| crystal | symmetry | case | method | remark | result |
|---|---|---|---|---|---|
| non-crystalline In–Ga–Zn oxide with [In]:[Ga]:[Zn] = 1:1:4 | - | In atom (neighbours O at 2.10, 2.14, 2.15, 2.16 and 2.36 Å; nearest metal In at 3.23 Å; 3.93 Å from the defect) at an O vacancy holding one H (charge 0; as H on metal; the missing O was bonded to 2 In and 2 Zn; nearest metals In at 1.9 Å, In at 2.2 Å, Zn at 2.3 Å, Zn at 2.5 Å and In at 3.5 Å) | HSE06 on r²SCAN geometries | a learned potential made the glass; it may ionize in a larger cell; this form is never the stable one in HSE06 | atomic s spin population ρ<sub>s</sub> in the PAW sphere 0.002 electrons; atomic p spin population (PAW sphere) 0.001 electrons; d spin density integrated over the atom's PAW sphere 0.000 electrons |
| gaseous WCl4Br⁺ | - | singlet, cation of: bromotetrachlorotungsten | ωB97X-D3(BJ) | - | largest Cl–W–Cl bond angle 175 ° |
| hydroxylated monoclinic HfO<sub>2</sub>(001) surface with a bridging OH density of 7.6 nm⁻² | - | reaction O-H* + O-MoO2Cl* → (O)2MoO2* + HCl (later ligand exchange; following O-H* + MoO2Cl2 → O-MoO2Cl* + HCl; the grafted Mo is bonded to two O and one OH of the surface), surface supercell of 1.06 nm² | ωB97M-V//r²SCAN+rVV10 | r2SCAN+rVV10 missed its lab check on barriers; a lower path may exist; the products lie above the transition state; the saddle covers only part of the step | barrier height 0.57 eV; effective energy barrier including the desorption step (largest climb from any state to any later state) 1.83 eV |
| hexagonal La<sub>2</sub>O<sub>3</sub> | P-3m1 | interstitial N atom | DD-RSH-CAM | a lower state may be missing; the guest may have taken a host atom's site; r2SCAN misplaces the host's 4f levels; the host's gap may be too wide; this method missed its lab check | ε(−3/−1) − E<sub>v</sub> 4.01 eV; E<sub>c</sub> − ε(−3/−1) 2.28 eV |